r2SCAN meta-GGA run on LiTiO(AsO4) in Pnma, no. 62 finished: elastic constant (C11) = 133 GPa, elastic constant (C12) = 65.5 GPa, elastic constant (C13) = 63.4 GPa, elastic constant (C22) = 253 GPa, elastic constant (C23) = 77.0 GPa, elastic constant (C33) = 148 GPa
r2SCAN+rVV10 run on CsGdZnS3 in Cmcm, no. 63 finished: electrons per atom (filled shells, Cs 5p) = 6.0, band centre from the valence band top (filled shells, Cs 5p) = -7.46 eV, electrons per atom (filled shells, Gd 5d) = 1.9, electrons per atom (filled shells, Gd 4f) = 7.1, band centre from the valence band top (filled shells, Gd 4f) = -3.76 eV, electrons per atom (filled shells, Zn 3d) = 10
r2SCAN+rVV10 run on In7Br9 in Pa-3 finished: mean Bader basin volume (In) = 27.2 Å³, mean Bader basin volume (Br) = 33.9 Å³
r2SCAN shifted to the HSE06 gap run on Y2(CO3)3 in I213, no. 199 finished: onset of direct absorption at 10 per μm = 7.97 eV, direct absorption at 589 nm = 0.00 per μm, efficiency of an ideal solar cell 0.5 μm thick by direct absorption = 0.0 %
HSE06 hybrid DFT run on Cs3Na2LaBr9 in P-3m1, no. 164 finished: sizes of the largest moments within atomic spheres (Br) = 0.27 μB
r2SCAN+U run on KMn3FeO8 in Cm, no. 8 finished: nearest neighbours (Mn–O) = 1.81 Å, nearest neighbours (Fe–O) = 1.96 Å, nearest neighbours (K–O) = 2.84 Å
r2SCAN+rVV10 run on V3WTe7Se in R3m, no. 160 finished: elastic constant (C11) = 110 GPa, elastic constant (C12) = 33.6 GPa, elastic constant (C13) = 15.9 GPa, elastic constant (C33) = 38.1 GPa, elastic constant (C44) = 14.1 GPa, elastic constant (C14) = 3.0 GPa
r2SCAN meta-GGA run on Tl3Np2VS6 in C2/m, no. 12 finished: computed band gap = 0.00 eV
r2SCAN+rVV10 run on C8H6N6NiZn in C2/c, no. 15 finished: elastic constant (C46) = 1.0 GPa
r2SCAN meta-GGA run on AgSb2S4 in C2/c, no. 15 finished: states at the Fermi level = 0.35 per eV per atom
HSE06 hybrid DFT run on Be2GeO4 in R-3, no. 148 finished: computed band gap = 6.22 eV
r2SCAN meta-GGA run on Bi2PuO4Te in P4/mmm, no. 123 finished: energy of formation = -1.91 eV per atom
r2SCAN+rVV10 run on La5Sb2Te2 in Cmce finished: electrons per atom (filled shells, La 5d) = 2.3, band centre from the Fermi level (filled shells, La 5d) = -2.18 eV, electrons per atom (filled shells, La 4f) = 0.1, band centre from the Fermi level (filled shells, La 4f) = -1.92 eV, electrons per atom (filled shells, Sb 5s) = 1.5, band centre from the Fermi level (filled shells, Sb 5s) = -9.45 eV
HSE06 hybrid DFT run on Al2Si2O5(OH)4 in Cc, no. 9 finished: computed band gap = 7.07 eV
r2SCAN+U run on Bi3Mn2Sb3O14 in R-3m, no. 166 finished: bulk over shear modulus = 2.07, longitudinal sound speed = 5.98 km/s, transverse sound speed = 3.24 km/s, mean sound speed = 3.62 km/s, Debye temperature = 458 K, minimum lattice thermal conductivity = 1.3 W/(m K)
HSE06 hybrid DFT run on Yb2CoRuO6 in P-1 finished: computed least direct gap = 1.80 eV
r2SCAN+U run on SrCdCoF6 in P-31c finished: site moments (Co) = 2.65 μB
r2SCAN meta-GGA run on Tb2Pd2Sn in P4/mbm, no. 127 finished: interband ε2 (3 eV) = 16, interband ε2 (5 eV) = 6.5
r2SCAN meta-GGA run on Ta2Ni3Ga in P63/mmc finished: site moments (Ta) = 0.46 μB, site moments (Ni) = 0.44 μB
r2SCAN+rVV10 run on C12H13O9Rb in P-1 finished: electron mass within layers = 13 m_e, electron density of states mass = 9.5 m_e, effective density of conduction states at 300 K = 7.4e+20 per cm³, distance to the next conduction band = 0.01 eV, hole mass = 15 m_e, hole mass within layers = 15 m_e
r2SCAN meta-GGA run on Cr3Pd12Ga in P4/mmm, no. 123 finished: energy of formation = -0.23 eV per atom
r2SCAN+rVV10 run on YBiS3 in P21/m finished: gap slope with pressure = -134 meV/GPa, computed gap slope with log volume = 3.75 eV, computed least direct gap slope with log volume = 6.05 eV, hydrostatic bulk modulus = 27.9 GPa
r2SCAN+rVV10 run on CsLaMgTe3 in Cmcm, no. 63 finished: volume = 39.8 Å³ per atom
r2SCAN+rVV10 shifted to the HSE06 gap run on KTbGeS4 in P21, no. 4 (remark: 4f levels left out) finished: onset of direct absorption at 1 per μm = 3.67 eV, computed onset above band gap = 0.25 eV, onset of direct absorption at 10 per μm = 4.23 eV, direct absorption at 589 nm = 0.00 per μm, efficiency of an ideal solar cell 0.5 μm thick by direct absorption = 0.7 %